At the r2SCAN+rVV10 level, a two-dimensional (2D) nanosheet of GeBi$_2$Se$_2$Te$_2$ (remark: doubtful) shows an electron affinity χ of 5.40 eV. According to GGA-PBE, a two-dimensional (2D) nanosheet of MoSeTe (remark: doubtful) has an electron affinity χ of 4.23 eV. At the r²SCAN level, a two-dimensional (2D) nanosheet of HfSSe (+1.6% in-plane biaxial strain) shows an electron affinity χ of 5.02 eV. According to GGA-PBE, a two-dimensional (2D) nanosheet of germanium monosulfide (remark: doubtful) has an electron affinity χ of 4.07 eV. At the GGA-PBE level, a two-dimensional (2D) nanosheet of WCrO$_6$ (tungsten chromium oxide) (+1% in-plane biaxial strain) (remark: doubtful) shows an electron affinity χ of 8.14 eV. At the GGA-PBE level, a two-dimensional (2D) nanosheet of TiSeTe (lattice fixed to that of ZrSeTe) shows an electron affinity χ of 4.95 eV. According to r²SCAN, a two-dimensional (2D) nanosheet of Sb$_2$SeTe$_2$ (+4.8% in-plane biaxial strain) has an electron affinity χ of 5.07 eV. At the HSE06@PBE level, a two-dimensional (2D) nanosheet of As$_4$P$_3$I$_3$ (+2% in-plane biaxial strain) (remark: doubtful) shows an electron affinity χ of 5.13 eV. At the GGA-PBE level, a two-dimensional (2D) nanosheet of InGaS$_2$ (indium gallium sulfide) (remark: doubtful) shows an electron affinity χ of 4.44 eV. According to revPBE, a two-dimensional (2D) nanosheet of lutetium chloride has an electron affinity χ of 2.67 eV. According to revPBE+D3(BJ), a two-dimensional (2D) nanosheet of Bi$_3$SbTe$_6$ (uniaxial Δa/a$_0$ = +2.4% at fixed transverse dimensions, with a the shortest lattice vector) has an electron affinity χ of 4.37 eV. At the r²SCAN level, a two-dimensional (2D) nanosheet of ScInNb$_2$S$_4$Se$_4$ (remark: doubtful) shows an electron affinity χ of 5.63 eV. According to r²SCAN, a two-dimensional (2D) nanosheet of In$_2$SeS (+2.4% in-plane biaxial strain) (remark: doubtful) has an electron affinity χ of 4.70 eV. According to HSE06@PBE, a sheet of W3S5Se (+0.75% uniaxial strain along a shortest lattice vector) (remark: doubtful) has an electron affinity χ of 3.40 eV. At the GGA-PBE level, a sheet of HfZrSnS6 (+1.2% biaxial strain in its plane) shows an electron affinity χ of 5.94 eV. At the GGA-PBEsol level, a two-dimensional (2D) nanosheet of ZrPtS$_4$ (zirconium platinum sulfide) shows an electron affinity χ of 5.22 eV.